{"formula": "the third transition state in the aqueous cleavage of the Si-O bond of Si(OH)2F-OSiH3 (a cluster model of SiO2) by water", "case": "1 further explicit water, in pure water, associative path; at this point: Si-O breaks", "xc": "B3LYP-D4/C-PCM", "Si–O(leaving group) distance [angstrom]": 2.142, "absolute value of the imaginary frequency [cm^-1]": 52}